{"formula": "hexagonal Ti3Pd3GeSi2", "sg": "P-62m", "xc": "GGA-PBE", "calculated energy gap [eV]": 0.0}
{"formula": "orthorhombic RbNaGeAs2", "sg": "Ima2", "xc": "HSE06@PBE", "calculated energy gap [eV]": 1.3}
{"formula": "Ga5AlBi6", "sg": "P3m1", "xc": "PET-OMAD-S (machine-learned potential)", "remark": "without LO-TO splitting", "highest-frequency Γ mode without LO–TO splitting [cm^-1]": 272}
{"formula": "trigonal ordered Ga0.5Al0.5As0.5Sb0.5", "sg": "P3m1", "xc": "GGA-PBEsol", "average volume per atom [Å³/atom]": 26}
{"formula": "Al3As2P", "sg": "P3m1", "xc": "LDA", "hole effective mass m_h* harmonically averaged over directions [m_e]": 0.278, "arithmetic mean of the Voigt and Reuss shear moduli [GPa]": 43.10, "Hill Young's modulus E_H [GPa]": 109.7, "elastic tensor component C11 [GPa]": 146.3, "elastic tensor component C12 [GPa]": 51.98}
{"formula": "trigonal Rh3Co7", "sg": "P3m1", "case": "-1% biaxial strain in the (0001) plane", "xc": "GGA-PBEsol", "remark": "doubtful", "strain energy E_s [meV/atom]": 4.196}
{"formula": "PBr3", "sg": "P63", "case": "+1% biaxial strain in the (0001) plane, other dimensions held", "xc": "LDA", "calculated minimum vertical band gap [eV]": 2.966}
{"formula": "rhombohedral Mo3Fe3In2", "sg": "R-3m", "xc": "GGA-PBEsol", "average volume per atom [Å³/atom]": 15}
{"formula": "Sn2ZnO3", "sg": "C2/m", "xc": "r²SCAN", "shortest Sn nearest-neighbour distance [Å]": 2.155, "maximum distance from Sn to its first-shell neighbors [Å]": 2.209}
{"formula": "TiCrAlC", "sg": "P-3m1", "case": "P3m1 order with 17% unlike pairs", "xc": "GGA-PBEsol", "density ρ [g/cm³]": 4.756, "average distance from each atom to its closest neighbor [Å]": 2.192, "unit cell dimension a [Å]": 2.926, "lattice parameter c [Å]": 26.15}
{"formula": "hexagonal NiSe", "sg": "P63/mmc", "case": "+2% biaxial strain in the (11-20) plane", "xc": "GGA-PBEsol", "near-Fermi-level density of states (DOS, window half-width ≈ 0.2 eV) [states/eV per atom]": 0.593}
{"formula": "tetragonal SnH", "sg": "P42/mmc", "xc": "PET-OMAD-S (machine-learned potential)", "remark": "doubtful: it relaxed to a cell whose proportions differ from the given one's by over 8%", "lowest zone-centre optic mode frequency (negative when imaginary) [cm^-1]": -408.7}